Computed values

Within HSEsol, a (11-20)-oriented Y4LaSe5 surface (R-3m) (8.1 Å film) is found to have a calculated band gap of 0.0 eV. Within BEEF-vdW, the (001) surface of HfFeGe (I4/mmm) (19.7 Å film) is found to have a density of states within about 0.2 eV of the Fermi level of 0.775 states/eV per atom, a spin polarisation near the Fermi level of -7.44 % and a largest spin moment on one atom of 2.129 μB. Cu3Ag4 (C2/m) was studied in SevenNet-0 (machine-learned potential), where its volume equals 15 Å³/atom. Within rVV10, a (101)-oriented Fe2ThGe2 surface (I4/mmm) (3.8 Å film) is found to have a density of states within about 0.2 eV of the Fermi level of 0.938 states/eV per atom, a spin polarisation near the Fermi level of -57.94 % and a largest spin moment on one atom of 2.026 μB. Within optB88-vdW, NbTlOBr4 (C2) is found to have a volume of 28 Å³/atom. Within r2SCAN+SOC, a gallium substitutional on cadmium (Ga_Cd) (site 3 of 3) in Zn4Cd3MgO8 (Pm) (1 in 6) is found to have a calculated widest gap near the Fermi level of 0.623 eV and a calculated gap between filled and empty levels of 0.000 eV. Within PBEsol, the (100) surface of MgMnCu2S4 (I-42m) (8.0 Å film) is found to have a net moment of 0.4 μB/atom. Within PBEsol, a neutral lanthanum vacancy (V_La) in Zn5Co2La (Immm) (32-atom cell, from the pure elements) is found to have a defect formation energy of 4.5 eV.